Compound & Symmetry & System & Theory & Remark & Result \\
\hline
MgSe$_2$Zn & P$\bar{4}$m2, no. 115 & interstitial Co atom (Co$_\text{i}$), an ordered alloy & hybrid DFT (HSE06) & a lower state may be missing; this method missed its lab check on levels & zero-phonon energy for electron capture at a centre of charge +2 1.91 eV; reorganization energy for electron capture by the q = +2 defect 0.40 eV; average phonon energy for electron capture in charge state +2 29 meV; Huang–Rhys factor S (lower bound, electron capture, q = +2) 13.7; classical barrier height E$_b$ for radiationless electron capture at defect charge +2 1.45 eV; E$_{em}$ (radiative e⁻ capture, initial charge +2) 1.51 eV \\
AlGaSb$_2$ & P$\bar{4}$m2, no. 115 & Ru incorporated on the Al sublattice (Ru$_\text{Al}$), an ordered alloy & DD-RSH-CAM & - & zero-phonon line for hole capture in charge state -1 0.68 eV; relaxation energy E$_{rel}$ (hole capture, initial charge -1) 0.15 eV; mean phonon energy of the q → q + 1 hole-capture transition with q = -1 16 meV; lower limit of the Huang-Rhys parameter for hole capture at q = -1 9.5; classical nonradiative hole-trapping barrier (defect charge -1 before capture) 0.45 eV; emission peak energy for radiative hole capture in charge state -1 0.53 eV \\
cubic La2O3 & Ia-3 & interstitial N & hybrid DFT (HSE06) & a lower state may be missing; this method missed its lab check on levels & zero-phonon line for hole capture in charge state -1 2.66 eV; relaxation energy E$_{rel}$ (hole capture, initial charge -1) 1.45 eV; emission peak energy for radiative hole capture in charge state -1 1.20 eV; 300 K emission peak width (FWHM) for capture of a VBM hole by the -1 charge state 0.79 eV \\
c-boron nitride & - & Gd incorporated on the B sublattice (Gd$_\text{B}$) & r2SCAN with HSE06 band edges + a polaron self-interaction correction & not converged with the cell's size & zero-phonon energy for electron capture at a centre of charge +1 5.09 eV; reorganization energy for electron capture by the q = +1 defect 0.61 eV; average phonon energy for electron capture in charge state +1 119 meV; classical barrier height E$_b$ for radiationless electron capture at defect charge +1 8.21 eV; spectral width of the emission at T = 300 K (e⁻ capture, initial q = +1) 0.64 eV \\
S$_3$SeZn$_4$ & P$\bar{4}$3m, no. 215 & Sb incorporated on the S sublattice (Sb$_\text{S}$), an ordered alloy & hybrid DFT (HSE06) & not checked against measurements & zero-phonon energy for electron capture at a centre of charge 0 1.62 eV; reorganization energy for electron capture by the q = 0 defect 0.49 eV; average phonon energy for electron capture in charge state 0 25 meV; Huang–Rhys factor S (lower bound, electron capture, q = 0) 19.6; classical barrier height E$_b$ for radiationless electron capture at defect charge 0 0.65 eV; E$_{em}$ (radiative e⁻ capture, initial charge 0) 1.13 eV \\
GaAl3P4 & P-43m & Ba on Ga's site, an ordered alloy & hybrid DFT (HSE06) & not checked against measurements & zero-phonon energy for electron capture at a centre of charge 0 1.36 eV; reorganization energy for electron capture by the q = 0 defect 0.29 eV; average phonon energy for electron capture in charge state 0 26 meV; classical barrier height E$_b$ for radiationless electron capture at defect charge 0 0.98 eV; E$_{em}$ (radiative e⁻ capture, initial charge 0) 1.07 eV; spectral width of the emission at T = 300 K (e⁻ capture, initial q = 0) 0.30 eV \\
Al$_3$InP$_4$ & P$\bar{4}$3m, no. 215 & interstitial W atom (W$_\text{i}$), an ordered alloy & DD-RSH-CAM & a lower state may be missing; this method missed its lab check on levels & zero-phonon line for hole capture in charge state 0 1.42 eV; relaxation energy E$_{rel}$ (hole capture, initial charge 0) 0.17 eV; mean phonon energy of the q → q + 1 hole-capture transition with q = 0 42 meV; lower limit of the Huang-Rhys parameter for hole capture at q = 0 3.9; classical nonradiative hole-trapping barrier (defect charge 0 before capture) 2.36 eV; emission peak energy for radiative hole capture in charge state 0 1.25 eV \\
YAl3N4 & Cm & Cd on Al's site, an ordered alloy, on the 2a site with 4 N neighbours at a mean 1.96 Å & DD-RSH-CAM & a lower state may be missing; this method missed its lab check on levels & zero-phonon energy for electron capture at a centre of charge 0 3.12 eV; reorganization energy for electron capture by the q = 0 defect 0.67 eV; average phonon energy for electron capture in charge state 0 66 meV; Huang–Rhys factor S (lower bound, electron capture, q = 0) 10.2; classical barrier height E$_b$ for radiationless electron capture at defect charge 0 2.24 eV; E$_{em}$ (radiative e⁻ capture, initial charge 0) 2.45 eV \\
cubic Sc$_{2}$O$_{3}$ & Ia-3, no. 206 & Na-for-Sc substitution, 8a site, CN = 6 (O), d$_{avg}$ = 2.12 Å & r2SCAN with HSE06 band edges + a polaron self-interaction correction & a charge may not be stable & zero-phonon energy for electron capture at a centre of charge -1 4.41 eV; reorganization energy for electron capture by the q = -1 defect 1.14 eV; average phonon energy for electron capture in charge state -1 60 meV; Huang–Rhys factor S (lower bound, electron capture, q = -1) 19.1; classical barrier height E$_b$ for radiationless electron capture at defect charge -1 2.36 eV; spectral width of the emission at T = 300 K (e⁻ capture, initial q = -1) 0.68 eV \\
Si$_2$CN$_4$ (silicon carbodiimide nitride) & Aea2, no. 41 & Pb incorporated on the Si sublattice (Pb$_\text{Si}$) & r2SCAN with HSE06 band edges & a charge may not be stable & zero-phonon energy for electron capture at a centre of charge -1 3.25 eV; reorganization energy for electron capture by the q = -1 defect 1.10 eV; average phonon energy for electron capture in charge state -1 82 meV; classical barrier height E$_b$ for radiationless electron capture at defect charge -1 1.04 eV; spectral width of the emission at T = 300 K (e⁻ capture, initial q = -1) 0.74 eV \\
Al$_3$As$_4$In & P$\bar{4}$3m, no. 215 & W incorporated on the Al sublattice (W$_\text{Al}$), an ordered alloy & DD-RSH-CAM & - & zero-phonon line for hole capture in charge state 0 1.16 eV; relaxation energy E$_{rel}$ (hole capture, initial charge 0) 0.18 eV; mean phonon energy of the q → q + 1 hole-capture transition with q = 0 29 meV; lower limit of the Huang-Rhys parameter for hole capture at q = 0 6.2; classical nonradiative hole-trapping barrier (defect charge 0 before capture) 1.31 eV; emission peak energy for radiative hole capture in charge state 0 0.98 eV \\
MgSe$_8$Zn$_7$ & F$\bar{4}$3m, no. 216 & interstitial Mo atom (Mo$_\text{i}$), an ordered alloy & hybrid DFT (HSE06) & a lower state may be missing; this method missed its lab check on levels & zero-phonon line for hole capture in charge state +1 1.43 eV; relaxation energy E$_{rel}$ (hole capture, initial charge +1) 0.27 eV; mean phonon energy of the q → q + 1 hole-capture transition with q = +1 26 meV; lower limit of the Huang-Rhys parameter for hole capture at q = +1 10.6; classical nonradiative hole-trapping barrier (defect charge +1 before capture) 1.22 eV; emission peak energy for radiative hole capture in charge state +1 1.15 eV \\
MgO$_2$Zn & Pmc2$_1$, no. 26 & interstitial Cl atom (Cl$_\text{i}$), an ordered alloy & r2SCAN with HSE06 band edges & a lower state may be missing; a charge may not be stable; the guest may have taken a host atom's site & zero-phonon line for hole capture in charge state -1 2.34 eV; relaxation energy E$_{rel}$ (hole capture, initial charge -1) 0.67 eV; classical nonradiative hole-trapping barrier (defect charge -1 before capture) 1.05 eV \\
rhombohedral yttrium oxyfluoride & - & interstitial Ni atom (Ni$_\text{i}$) & r2SCAN with HSE06 band edges & a lower state may be missing & zero-phonon energy for electron capture at a centre of charge +2 3.88 eV; reorganization energy for electron capture by the q = +2 defect 1.58 eV; spectral width of the emission at T = 300 K (e⁻ capture, initial q = +2) 0.76 eV \\
rutile germanium dioxide & - & Mn incorporated on the Ge sublattice (Mn$_\text{Ge}$) & DD-RSH-CAM & this method missed its lab check on levels & zero-phonon energy for electron capture at a centre of charge 0 2.66 eV; reorganization energy for electron capture by the q = 0 defect 1.29 eV; average phonon energy for electron capture in charge state 0 94 meV; Huang–Rhys factor S (lower bound, electron capture, q = 0) 13.7; classical barrier height E$_b$ for radiationless electron capture at defect charge 0 0.37 eV; E$_{em}$ (radiative e⁻ capture, initial charge 0) 1.38 eV \\
cubic strontium titanate & - & Re incorporated on the Sr sublattice (Re$_\text{Sr}$) & DD-RSH-CAM & an unsure finite-size correction & zero-phonon energy for electron capture at a centre of charge +5 2.53 eV; reorganization energy for electron capture by the q = +5 defect 1.19 eV; average phonon energy for electron capture in charge state +5 82 meV; Huang–Rhys factor S (lower bound, electron capture, q = +5) 14.5; classical barrier height E$_b$ for radiationless electron capture at defect charge +5 0.38 eV; E$_{em}$ (radiative e⁻ capture, initial charge +5) 1.34 eV \\